crystal & space group & system & method & total energy per atom referenced to zero strain [meV/atom] & average in-plane normal stress (+ tensile, − compressive) [GPa] \\
\hline
Co2P & Pnma & +2.4% biaxial strain in the (100) plane, other dimensions held & DFT (PBEsol) & 20.99 & 13.00 \\